First-principles data

At the GGA-PBEsol level, the (11-20) surface plane of rhombohedral V₂CSi in R-3m (t_film = 7.2 Å) shows a surface energy per unit area of 2.67 J/m². At the WC level, the (001) surface plane of MnP-type iridium monosilicide (t_film = 12.5 Å) (remark: doubtful: it includes the strain energy of another functional's geometry) shows a surface energy per unit area of 2.44 J/m². At the GGA-PBEsol level, the (100) surface plane of orthorhombic CdMnS₂ in Pmn2₁ (t_film = 4.1 Å) (remark: doubtful: it includes the strain energy of another functional's geometry) shows a surface energy per unit area of 0.48 J/m². At the vdW-DF2 level, the (010) surface of CoNiGeSi in Pmc21 (5.8 Å film) (remark: doubtful: it includes the strain energy of another functional's geometry) shows a surface energy per unit area of 1.57 J/m². At the GGA-PBEsol level, the (11-20) surface plane of rhombohedral TaGe₂Sb in R3m (t_film = 3.7 Å) shows a surface energy per unit area of 0.90 J/m². According to GGA-PBE, the (10-10) surface of In2AlP3 in P-3m1 (9.8 Å film) (remark: doubtful: it includes the strain energy of another functional's geometry) has a surface energy per unit area of 0.56 J/m². According to PET-OMAD-S (machine-learned potential), the (100) surface of SnP in I4mm (11.5 Å film) has a surface energy per unit area of 0.74 J/m². According to LDA, the (100) surface plane of orthorhombic TaW in Cmmm (t_film = 6.4 Å) has a surface energy per unit area of 4.05 J/m². According to RPBE, the (111) surface plane of cubic YSn₃ in Pm-3m (t_film = 10.6 Å) (remark: doubtful: it includes the strain energy of another functional's geometry) has a surface energy per unit area of 0.26 J/m². At the SevenNet-l3i5 (machine-learned potential) level, the (010) surface plane of orthorhombic TiTaAl₄ in Amm2 (t_film = 3.9 Å) shows a surface energy per unit area of 1.65 J/m². At the CHGNet 0.3.0 (machine-learned potential) level, the (101) surface of CaCo2As2 in I4/mmm (7.4 Å film) shows a surface energy per unit area of 0.79 J/m². At the r²SCAN level, the (110) surface plane of cubic Li₃Ag in Fm-3m (t_film = 11.3 Å) (remark: doubtful: it includes the strain energy of another functional's geometry) shows a surface energy per unit area of 0.63 J/m². According to GGA-PBEsol, the (11-20) surface of B2NP in P3m1 (7.2 Å film) has a surface energy per unit area of 0.18 J/m². According to WC, the (111) surface plane of cubic CuAl₃ in Pm-3m (t_film = 4.5 Å) (remark: doubtful: it includes the strain energy of another functional's geometry) has a surface energy per unit area of 0.94 J/m². Measurements on ZrO2 (monoclinic, P21/c) find a mean surface energy of 1.9 J/m² (surface enthalpy, derived from experimental data). At the LDA level, the (100) surface plane of polar orthorhombic zirconium(IV) oxide (t_film = 5.3 Å) (remark: doubtful: it includes the strain energy of another functional's geometry) shows a surface energy per unit area of 1.56 J/m². At the GGA-PBEsol level, the (010) surface plane of monoclinic hafnium(IV) oxide in P2₁/c (t_film = 5.2 Å) shows a surface energy per unit area of 2.67 J/m².